{"compound": "ThCr2Si2-type Ir₂YSi₂ (100)", "system": "6.0 Å thick", "method": "DFT-LDA", "surface energy γ [J/m²]": 2.44}
{"compound": "TlAs", "space_group": "F-43m", "system": "(110) surface, 13.5 Å film", "method": "MACE-MPA-0 (machine-learned potential)", "surface energy γ [J/m²]": 0.26}
{"compound": "GeCSi₆ (010)", "space_group": "Cm, #8", "system": "5.5 Å thick", "method": "MACE-MPA-0 (machine-learned potential)", "surface energy γ [J/m²]": 1.05}
{"compound": "β-zinc pyrovanadate (110)", "space_group": "C2/m, #12", "system": "10.1 Å thick", "method": "GGA-PBEsol", "surface energy γ [J/m²]": 0.45}
{"compound": "PtW (110)", "space_group": "P4/mmm, #123", "system": "11.6 Å thick", "method": "EAM (force field)", "surface energy γ [J/m²]": 2.37}
{"compound": "cubic chromium mononitride (110)", "system": "7.2 Å thick", "method": "CHGNet 0.3.0 (machine-learned potential)", "remark": "not the ground state", "surface energy γ [J/m²]": 0.78}
{"compound": "Zr2Ni", "space_group": "I4/mcm", "system": "(101) surface, 4.0 Å film", "method": "GGA-PBEsol", "surface energy γ [J/m²]": 1.91}
{"compound": "magnesium acetylide (001)", "space_group": "I4/mmm, #139", "system": "11.2 Å thick", "method": "r2SCAN meta-GGA", "surface energy γ [J/m²]": 1.09}